formula	symmetry	case	theory	remark	result	experiment
Ag2Mn3Rh	Amm2	-	PET-OMat-S (machine-learned potential)	not the ground state	volume 15.8 Å³ per atom	-
Be3S6SeZn4	R3m	-	MS1	doubtful: it includes the strain energy of another functional's geometry	ΔEf -0.89 eV per atom	-
FeGa3	P42/mnm	+1.5% strain along the [100] axis, no transverse cell relaxation	MACE-MPA-0+D3(BJ) (machine-learned potential)	-	E_strain 1.934 meV/atom; uniaxial stress (tension positive) 2.675 GPa	-
Ga6Ta5	Cmmm	-	PBEsol	-	ΔEf -0.13 eV per atom	-
monoclinic BaBiO3	C2/m	at 12 GPa	HISS	-	theoretical Eg^dir 2.780 eV	-
In2CaGe	Fm-3m	-	HSE06	-	lowest zone-centre optic mode frequency (negative when imaginary) 80.00 cm-1	-
Co3CrTe4	P-43m	-	LDA	-	magnetic moment per atom 0.11 μ_B/atom	-
BiCl6KMn	P312	ferromagnetic order	HSEsol	-	theoretical E_gap 4.57 eV	-
Ba4Al6O12Te	I-43m	-	MACE-MPA-0 (machine-learned potential)	-	Voigt–Reuss–Hill shear modulus 39.56 GPa; E_VRH 102.3 GPa; elastic constant C11 121.9 GPa; elastic constant C12 62.30 GPa; elastic constant C44 47.80 GPa; Poisson's ratio (Voigt–Reuss–Hill average) 0.293	-
Pt8Al	I4/mmm	-2% uniaxial strain along [001]	r2SCAN	-	electronic density of states near the Fermi level (within about 0.2 eV) 0.865 states/eV per atom; E_strain 2.441 meV/atom; uniaxial stress (tension positive) -2.593 GPa	-
Cs2CeCl6	Fm-3m	-	PET-OMat-S+D3(BJ) (machine-learned potential)	without LO-TO splitting	ω_max(Γ) 282 cm-1	-
rhombohedral P	-	-	r2SCAN+D3(BJ)	-	lattice parameter a 3.440 Å; unit-cell parameter c 9.044 Å; density ρ 3.330 g/cm3; avg. NN distance rNN 2.287 Å; minimum distance from P to its nearest neighbors 2.287 Å; maximum first-shell P–neighbour separation r_max 2.287 Å	P (phase not stated): density 1.82 g/cm³ (300 K)